DFT results

According to HISS, an O vacancy near the interface of Al2O3 on 4H-SiC(0001) (3.4 Å into the amorphous Al2O3 from interface 1, the Si face, (0001), of 4H-SiC against Al2O3, at a site bonded to 3 Al) (remark: one site in one model; includes a wider rearrangement of the stack; not converged with the cell's size; a lower structure may be missing; the same calculation in HSE06 missed its lab check) has a defect effective U parameter centered on charge state +1 of -2.34 eV.
At the ωB97X-D3(BJ) level, gaseous FeBr2(CO)4⁺ (doublet, cation of: dibromotetracarbonyliron) shows a C-Fe-C bond angle (min.) of 92 deg and a maximum C-Fe-C angle of 173 deg.
At the r2SCAN on HSE06 geometries level, Cu_Si in zinc blende SiGe (an ordered alloy, charge -2, spin 1/2, about Cs symmetry, nucleus: Si with 4 Ge at 2.41 Å, 2.41 Å from the atom with the most spin, mean of 2 alike) (remark: the isotropic part lacks core polarization) shows an isotropic HFCC of ²⁹Si of -16.5 MHz and a silicon-29 dipolar hyperfine coupling constant (A∥ − A_iso)/2 of -2.92 MHz.
At the r2SCAN with HSE06 band edges level, Mo_Si in 4H-SiC in #186 (2a site, CN = 4 (C), d_avg = 1.88 Å) (remark: less sure for a partly filled d or f shell; the host's gap may be too narrow) shows a double donor level (2+/+) above E_v of 0.80 eV, a double donor level (2+/+) below E_c of 2.33 eV, a donor level (+/0) above E_v of 1.36 eV and a donor ionization energy (+/0) of 1.77 eV.
According to rev-vdW-DF2//r2SCAN+rVV10, tricarbonyl(trimethylenemethane)ruthenium adsorbed on a full inhibitor layer of pyridine (bound by pyridine + H* → C5H6N*; 1.4 per nm²), less one molecule per cell, on a-TiO₂ with a surface OH coverage of 4.1 per nm² (supercell area of 1.46 nm²) (remark: not checked against measurements; one patch of a glass that a learned potential made) has an adsorption energy for molecular (undissociated) adsorption, negative if favourable of -0.56 eV.
At the r2SCAN+rVV10 level, a full inhibitor layer of butanoic acid (bound by nPrCOOH → C4H7O* + O* + ½ H2) on clean Mo(110) (1.54 nm² supercell, coverage of 3.9 molecules/nm²) (remark: the first product reacted further) shows a mean C–Mo bond distance between adsorbate and surface of 2.28 Å, a mean O–Mo bond distance between adsorbate and surface of 2.17 Å, a mean q_B of the largest adsorbed fragment of each molecule of -1.04 e and a Δμ per cell vs. the uninhibited surface (positive for positive end outward) of 0.63 e Å.
At the r2SCAN with half a core hole level, an O atom (neighbours Zn at 1.96 Å (which has 4 O), In at 2.09 Å (6 O), In at 2.10 Å (6 O)) in amorphous In-Ga-Zn-O (In:Ga:Zn = 2:1:1) (non-defective cell, melt-quench realization 2, spectrum broadened by 1 eV, photon energies calibrated using the experimental ZnO peak) (remark: such values missed their lab check; a learned potential made the glass) shows an oxygen K-edge XAS onset (0.25 Mb cross-section threshold) of 531.26 eV, a center of mass of the O K-edge XAS spectrum between 528 and 548 eV of 538.38 eV, an O K-edge XAS peak position (1st of 3 peaks) of 533.5 eV, an O K-edge photoabsorption peak location (no. 2 of 3) of 537.6 eV and a position of the 3rd of 3 oxygen K-edge X-ray absorption peaks of 547.1 eV.
According to DFT (r2SCAN), an O atom (bonded to 3 In; 2.62 Å from the defect) at an O vacancy (charge +2; the missing O was bonded to 2 In and 1 Ga; nearest metals Ga at 2.0 Å, In at 2.4 Å, Zn at 2.8 Å, Ga at 2.8 Å and In at 2.8 Å) in underdense amorphous InGaZnO₄ of density 4.75 g/cm³ (remark: not checked against measurements; a learned potential made the glass; includes a lasting rearrangement of the glass; without the cell's charged background, about 0.2 eV higher per unit of positive charge; with the core hole its sign may differ) has an O 1s binding energy shift in the initial-state approximation, relative to the O mean in the pristine film of 0.48 eV and an O 1s binding energy shift in the initial-state approximation, relative to the same atom without the defect of 0.69 eV.